DFT results

With transition-state theory on HSE06-D3(BJ)//r²SCAN+rVV10, we obtain for the reaction C4H12NOSi* + H* → C4H13NOSi at a full inhibitor layer of bis(dimethylamino)dimethylsilane (bound by SiMe2(NMe2)2 + H* → SiC4H12N* + C2H7N; 1.4 per nm²) on Cu<sub>2</sub>O(100) with a bridging OH density of 5.6 nm⁻², as a model of the native oxide on Cu (1.43 nm² supercell) (remark: r2SCAN+rVV10 missed its lab check on layers' densities and losses; its electronic state is in doubt) an Arrhenius activation energy of the gaseous product's desorption step, 250 °C of 1.88 eV and a 250 °C desorption rate constant of the gaseous product, as log10(k/s⁻¹) of 1.6. With transition-state theory on ωB97M-V//r²SCAN+rVV10, we obtain for the reaction O-H* + Ru(acac)2(CO)2 → O-Ru(acac)(CO)2* + Hacac (Ru(acac)2(CO)2 = bis(acetylacetonato)dicarbonylruthenium) at a full inhibitor layer of (dimethylamino)trimethylsilane (bound by SiMe3(NMe2) + H* → SiC3H9* + C2H7N; 0.7 per nm²) on methyl-functionalized amorphous SiO<sub>2</sub> (model of SiOCH) with 2.8 Si-CH<sub>3</sub>/nm² and 1.4 OH/nm² (1.45 nm² surface unit cell, gas-phase pressure of 10 Pa) (remark: not checked against measurements; one patch of a glass that a learned potential made; the slab may have a lower form; with estimated vibrations) an Arrhenius activation energy of the gaseous product's desorption step, 250 °C of 1.28 eV and a 250 °C desorption rate constant of the gaseous product, as log10(k/s⁻¹) of 6.5. With transition-state theory on rev-vdW-DF2//r²SCAN+rVV10, we obtain for the reaction O-H* + Ru(EtCp)2 → O-Ru(EtCp)* + EtCpH (Ru(EtCp)2 = bis(ethylcyclopentadienyl)ruthenium) at a full inhibitor layer of 3-hexyne (bound by hexyne + H* → C6H11*; 2.7 per nm²), less one molecule per cell, on amorphous TiO<sub>2</sub> with 4.1 OH per 100 Å² of surface (1.46 nm² surface unit cell, gas-phase pressure of 10 Pa) (remark: not checked against measurements; one patch of a glass that a learned potential made; the separated products may be too high; with estimated vibrations) an Arrhenius activation energy of the gaseous product's desorption step, 250 °C of 1.28 eV and a 250 °C desorption rate constant of the gaseous product, as log10(k/s⁻¹) of 6.0. With transition-state theory on optB88-vdW//r²SCAN+rVV10, we obtain for the reaction O-H* + Hf(OiPr)4 → O-Hf(OiPr)3* + iPrOH (Hf(OiPr)4 = tetraisopropoxohafnium) on Mo native oxide, modeled as a-MoO<sub>3</sub> with 4.1 OH/nm² (1.46 nm² surface unit cell, gas-phase pressure of 10 Pa) (remark: not checked against measurements; an upper limit; one patch of a glass that a learned potential made; with estimated vibrations) an Arrhenius activation energy of the gaseous product's desorption step, 250 °C of 0.74 eV and a 250 °C desorption rate constant of the gaseous product, as log10(k/s⁻¹) of 8.7. Calculations on the reaction [C4H3S]* + Ru(tmm)(CO)3 → [C4H3S]Ru(tmm)(CO)2* + CO (Ru(tmm)(CO)3 = tricarbonyl(trimethylenemethane)ruthenium) at a full inhibitor layer of thiophene (bound by thiophene → C4H3S* + ½ H2; 3.9 per nm²), less one molecule per cell, on bare TiN(100) (1.78 nm² cell, gas at 10 Pa) with transition-state theory on optB88-vdW//r²SCAN+rVV10 (remark: not checked against measurements; other bonds change too; with estimated vibrations) yield an Arrhenius activation energy of the gaseous product's desorption step, 250 °C of 0.44 eV and a 250 °C desorption rate constant of the gaseous product, as log10(k/s⁻¹) of 9.6. Calculations on the reaction N-H* + CoCp2 → N-Co(C5H5)* + CpH (CoCp2 = bis(cyclopentadienyl)cobalt) on amorphous Si3N4 with 4.3 NH2 and 4.3 NH per nm² (1.16 nm² cell, gas at 10 Pa) with transition-state theory on r²SCAN+rVV10 (remark: not checked against measurements; its edge-sharing tetrahedra may be unusually reactive; its electronic state is in doubt; one patch of a glass that a learned potential made; the slab has a lower form) yield an Arrhenius activation energy of the gaseous product's desorption step, 250 °C of 1.34 eV, a log10 of the frequency factor for desorption of the gaseous product in s⁻¹ at 250 °C of 19.3 and a 250 °C desorption rate constant of the gaseous product, as log10(k/s⁻¹) of 6.4. With transition-state theory on r²SCAN+rVV10, we obtain for the reaction C3H9OSi* + H2O → C3H10OSi + OH* at a full inhibitor layer of (dimethylamino)trimethylsilane (bound by SiMe3(NMe2) + H* → SiC3H9* + C2H7N; 3.0 per nm²) on hydroxylated m-ZrO<sub>2</sub>(-111) with 4.5 bridging OH/nm² (1.33 nm² surface unit cell, gas-phase pressure of 10 Pa) (remark: this method missed its lab check on layers' densities and losses) an Arrhenius activation energy of the gaseous product's desorption step, 250 °C of 0.74 eV, a log10 of the frequency factor for desorption of the gaseous product in s⁻¹ at 250 °C of 19.6 and a 250 °C desorption rate constant of the gaseous product, as log10(k/s⁻¹) of 12.5. Calculations on the reaction O-H* + Ru(EtCp)(NC4H4) → O-Ru(EtCp)* + pyrrole (Ru(EtCp)(NC4H4) = (ethylcyclopentadienyl)(pyrrolyl)ruthenium) on amorphous WO3 with 4.1 OH per nm² (a model of tungsten's native oxide) (1.46 nm² cell, gas at 10 Pa) with transition-state theory on rev-vdW-DF2//r²SCAN+rVV10 (remark: not checked against measurements; one patch of a glass that a learned potential made) yield an Arrhenius activation energy of the gaseous product's desorption step, 250 °C of 0.70 eV and a 250 °C desorption rate constant of the gaseous product, as log10(k/s⁻¹) of 11.0. With transition-state theory on r²SCAN+rVV10, we obtain for the reaction O-H* + Hf(OiPr)4 → O-Hf(OiPr)3* + iPrOH (Hf(OiPr)4 = tetraisopropoxohafnium) on amorphous Ta<sub>2</sub>O<sub>5</sub> with 4.7 OH per 100 Å² of surface (1.27 nm² surface unit cell, gas-phase pressure of 10 Pa) (remark: not checked against measurements; an upper limit; one patch of a glass that a learned potential made; the path is probably at a poor site; the slab has a lower form) an Arrhenius activation energy of the gaseous product's desorption step, 250 °C of 0.52 eV, a log10 of the frequency factor for desorption of the gaseous product in s⁻¹ at 250 °C of 17.1 and a 250 °C desorption rate constant of the gaseous product, as log10(k/s⁻¹) of 12.0. With transition-state theory on r²SCAN+rVV10, we obtain for the reaction C4H7O2* + H* → nPrCOOH at a full inhibitor layer of butanoic acid (bound by nPrCOOH + OH* → C4H7O2* + H2O; 4.5 per nm²) on amorphous Al<sub>2</sub>O<sub>3</sub> with 7.2 OH per 100 Å² of surface (1.11 nm² supercell) (remark: this method missed its lab check on layers' densities and losses; one patch of a glass that a learned potential made; other bonds change too; the slab has a lower form) an Arrhenius activation energy of the gaseous product's desorption step, 250 °C of 1.31 eV, a log10 of the frequency factor for desorption of the gaseous product in s⁻¹ at 250 °C of 18.9 and a 250 °C desorption rate constant of the gaseous product, as log10(k/s⁻¹) of 6.3. Calculations on the reaction C6H15OSi* + H* → C6H16OSi at a full inhibitor layer of butyl(dimethylamino)dimethylsilane (bound by SiMe2(nBu)(NMe2) + H* → SiC6H15* + C2H7N; 2.5 per nm²) on amorphous HfO<sub>2</sub> with 6.7 OH per 100 Å² of surface (1.19 nm² supercell) with transition-state theory on HSE06-D3(BJ)//r²SCAN+rVV10 (remark: r2SCAN+rVV10 missed its lab check on layers' densities and losses; one patch of a glass that a learned potential made; other bonds change too) yield an Arrhenius activation energy of the gaseous product's desorption step, 250 °C of 1.47 eV and a 250 °C desorption rate constant of the gaseous product, as log10(k/s⁻¹) of 6.0. With transition-state theory on optB88-vdW//r²SCAN+rVV10, we obtain for the reaction C6H6N* + H2O → aniline + OH* at a full inhibitor layer of aniline (bound by aniline → C6H6N* + ½ H2; 2.0 per nm²) on Co (0001), bare (1.47 nm² surface unit cell, gas-phase pressure of 10 Pa) (remark: r2SCAN+rVV10 missed its lab check on layers' densities and losses; the reference surface isn't in its lowest form; with estimated vibrations) an Arrhenius activation energy of the gaseous product's desorption step, 250 °C of 1.22 eV and a 250 °C desorption rate constant of the gaseous product, as log10(k/s⁻¹) of 7.2. Calculations on the reaction C5H7O2* + H2 → Hacac + H* at a full inhibitor layer of acetylacetone (enol) (bound by Hacac + OH* → C5H7O2* + H2O; 2.8 per nm²) on OH-covered wurtzite CoO(0001) (5.7 bridging OH/nm²) as a model for the native oxide on Co (1.40 nm² surface unit cell, gas-phase pressure of 10 Pa) with transition-state theory on optB88-vdW//r²SCAN+rVV10 (remark: r2SCAN+rVV10 missed its lab check on layers' densities and losses; this method nearly closes the oxide's gap) yield an Arrhenius activation energy of the gaseous product's desorption step, 250 °C of 0.73 eV and a 250 °C desorption rate constant of the gaseous product, as log10(k/s⁻¹) of 11.1. Calculations on the reaction O-H* + SiMe3(NMe2) → O-SiMe3* + HNMe2 (SiMe3(NMe2) = (dimethylamino)trimethylsilane) on amorphous InGaZnO4 with 6.9 OH per nm² (1.16 nm² cell, gas at 10 Pa) with transition-state theory on r²SCAN+rVV10 (remark: not checked against measurements; one patch of a glass that a learned potential made; the slab has a lower form) yield an Arrhenius activation energy of the gaseous product's desorption step, 250 °C of 0.46 eV, a log10 of the frequency factor for desorption of the gaseous product in s⁻¹ at 250 °C of 15.9 and a 250 °C desorption rate constant of the gaseous product, as log10(k/s⁻¹) of 11.4. Calculations on the reaction Si-H* + MoOF4 → Si-F* + MoHOF3 on H-terminated Si(100)-(2×1), one H per surface dimer atom (1.18 nm² surface unit cell, gas-phase pressure of 10 Pa) with transition-state theory on r²SCAN+rVV10 (remark: not checked against measurements) yield an Arrhenius activation energy of the gaseous product's desorption step, 250 °C of 0.40 eV, a log10 of the frequency factor for desorption of the gaseous product in s⁻¹ at 250 °C of 16.9 and a 250 °C desorption rate constant of the gaseous product, as log10(k/s⁻¹) of 13.0. With transition-state theory on r²SCAN+rVV10, we obtain for the reaction [O]* + Mo(CO)6 → [O]Mo(CO)5* + CO at a full inhibitor layer of pivalic acid (bound by tBuCOOH → C5H9O* + O* + ½ H2; 2.6 per nm²) on Mo (110), bare (1.54 nm² surface unit cell, gas-phase pressure of 10 Pa) (remark: not checked against measurements; with estimated vibrations) an Arrhenius activation energy of the gaseous product's desorption step, 250 °C of 1.62 eV, a log10 of the frequency factor for desorption of the gaseous product in s⁻¹ at 250 °C of 19.0 and a 250 °C desorption rate constant of the gaseous product, as log10(k/s⁻¹) of 3.4.